| Crystal | Symmetry | Case | Theory | VBM depth below vacuum [eV] |
|---|---|---|---|---|
| dehydroxylated pyrophyllite (Al2Si4O11) | P-1 | sheet, 1 layer | TASK | 7.3 |
| KTlCl2 | R3m | (11-20) facet, 6.5 Å film | mBEEF | 6.1 |
| Sr3GeO | Pnma | (100) surface, 10.6 Å film | HSE06 | 2.0 |
| Sr2Ca2SbBiO | I4mm | (100) facet, 4.8 Å film | LDA | 2.8 |
| MgCu2Se2 | R-3m | (11-20) facet, 11.7 Å film | r2SCAN | 5.0 |
| MgPb2SSe2 | P3m1 | (11-20) facet, 6.1 Å film | r2SCAN | 4.8 |
| ordered BiSbSe1.5Te1.5 | - | two-dimensional structure | TASK | 5.4 |
| GaBiTe2 | R-3m | (10-10) facet, 5.1 Å film | r2SCAN | 4.5 |
| Tl3OAt | P63/mmc | (10-10) surface, 12.4 Å film | EV93 | 4.5 |
| CsHSe | P2_1/m | (110) facet, 10.8 Å film | LDA | 4.5 |
| Na4UO5 | I4/m | (001) facet, 6.9 Å film | N12 | 3.8 |
| CsCl2 | I4/mmm | (110) facet, 10.0 Å film | PBEsol | 5.9 |
| BaI2O6 | C2/c | (010) facet, 7.9 Å film | sX-LDA | 7.7 |
| Sc2S3 | Fddd | (010) facet, 5.1 Å film | r2SCAN | 6.0 |
| Hf2CN4 | P-3m1 | (10-11) facet, 14.2 Å film | r2SCAN | 5.7 |
| RbKZn2P2 | P-3m1 | (11-20) surface, 4.0 Å film | PBEsol | 3.1 |